Calculated properties

r2SCAN predicts that rocksalt magnesium selenide in Fm-3m, no. 225 has a fully quasi-harmonic mean linear thermal expansivity at room temperature computed with r2SCAN of 19.2 10⁻⁶/K and a percentage of the positive CTE contribution offset by negative-Grüneisen modes at room temperature (r2SCAN) of 0.00 %. r2SCAN predicts that trigonal HfRe6Zn2Zr3 in P3m1, no. 156 has a fully quasi-harmonic mean linear thermal expansivity at room temperature computed with r2SCAN of 5.9 10⁻⁶/K and a percentage of the positive CTE contribution offset by negative-Grüneisen modes at room temperature (r2SCAN) of 0.00 %. r2SCAN predicts that TaAu2 in I4/mmm has a fully quasi-harmonic mean linear thermal expansivity at room temperature computed with r2SCAN of 11.7 10⁻⁶/K and a percentage of the positive CTE contribution offset by negative-Grüneisen modes at room temperature (r2SCAN) of 0.00 %. r2SCAN+rVV10 predicts that rhombohedral H2Hf3Mg2N8Ta2 in R-3m, no. 166 has a fully quasi-harmonic mean linear thermal expansivity at room temperature computed with r2SCAN of 8.3 10⁻⁶/K, a percentage of the positive CTE contribution offset by negative-Grüneisen modes at room temperature (r2SCAN) of 1 %, a minimum eigenvalue of the thermal expansion tensor at room temperature calculated with r2SCAN of 5.6 10⁻⁶/K and a highest linear thermal expansivity over all directions at room temperature from r2SCAN of 11.4 10⁻⁶/K. r2SCAN gives hexagonal B4Be4Nb3Ta in P-6m2, no. 187 a fully quasi-harmonic mean linear thermal expansivity at room temperature computed with r2SCAN of 5.4 10⁻⁶/K, a percentage of the positive CTE contribution offset by negative-Grüneisen modes at room temperature (r2SCAN) of 0.00 %, a minimum eigenvalue of the thermal expansion tensor at room temperature calculated with r2SCAN of 4.9 10⁻⁶/K and a highest linear thermal expansivity over all directions at room temperature from r2SCAN of 6.2 10⁻⁶/K. r2SCAN predicts that hexagonal C3Mo2N2Ti3 in P63/mmc, no. 194 has a fully quasi-harmonic mean linear thermal expansivity at room temperature computed with r2SCAN of 6.0 10⁻⁶/K and a percentage of the positive CTE contribution offset by negative-Grüneisen modes at room temperature (r2SCAN) of 0.00 %. r2SCAN gives orthorhombic Al2O5Si in Pmmn, no. 59 a fully quasi-harmonic mean linear thermal expansivity at room temperature computed with r2SCAN of 5.1 10⁻⁶/K, a percentage of the positive CTE contribution offset by negative-Grüneisen modes at room temperature (r2SCAN) of 0.00 %, a minimum eigenvalue of the thermal expansion tensor at room temperature calculated with r2SCAN of 4.5 10⁻⁶/K and a highest linear thermal expansivity over all directions at room temperature from r2SCAN of 5.6 10⁻⁶/K. Experiment gives Al2O5Si (sillimanite, Pnma) a linear thermal expansion coefficient of 6.58 10⁻⁶/K (293 K).